Computed values

Formula & Space group & Theory & Result \\
\hline
HgPu$_2$O$_2$ & I4/mmm & r2SCAN & mean net atomic charge of Hg from Bader analysis -0.97 e; mean net atomic charge of Pu from Bader analysis 1.81 e; mean net atomic charge of O from Bader analysis -1.33 e \\
C$_{12}$H$_8$MnN$_6$O$_5$ & P$\bar{1}$ & r2SCAN+rVV10 & mean net atomic charge of Mn from Bader analysis 1.61 e; mean net atomic charge of C from Bader analysis 0.72 e; mean net atomic charge of O from Bader analysis -1.28 e; mean net atomic charge of N from Bader analysis -1.00 e; mean net atomic charge of H from Bader analysis 0.27 e \\
Tl$_2$CaP$_4$O$_{12}$ & I$\bar{4}$ & r2SCAN & mean net atomic charge of Tl from Bader analysis 0.85 e; mean net atomic charge of Ca from Bader analysis 1.72 e; mean net atomic charge of P from Bader analysis 3.85 e; mean net atomic charge of O from Bader analysis -1.57 e \\
Nb$_5$Mn$_3$ & P4/mmm & r2SCAN & mean net atomic charge of Nb from Bader analysis 0.45 e; mean net atomic charge of Mn from Bader analysis -0.74 e \\